Simulation summary

Task: estimate the DD-PBE0 on HSE06 geometries result for vanadium (V, which isn't a vacancy) on Si's site in 4H-SiC in P63mc (4H polytype, charge 0, spin 1/2, on the quasi-cubic site of Si, about Cs symmetry, nucleus: C with 3 Si at 1.86 to 1.89 Å and 1 V at 1.95 Å, 1.95 Å from the atom with the most spin, mean of 3 alike).
Answer: carbon-13 contact hyperfine coupling -16.2 MHz, anisotropic ¹³C HFC A_aniso (A∥ = A_iso + 2A_aniso) 0.84 MHz and Voronoi spin population of the atom -0.012 electrons

Task: estimate the PBEsol on HSE06 geometries result for mercury on a lattice site (Hg_C) in cubic diamond (C) (charge -1, spin 1/2, about C3v symmetry, nucleus: C with 4 C at 1.52 to 1.55 Å, 2.28 Å from the atom with the most spin, mean of 3 alike) (remark: a mean over unlike nuclei or directions).
Answer: carbon-13 contact hyperfine coupling 29.8 MHz, anisotropic ¹³C HFC A_aniso (A∥ = A_iso + 2A_aniso) 3.70 MHz and Voronoi spin population of the atom 0.030 electrons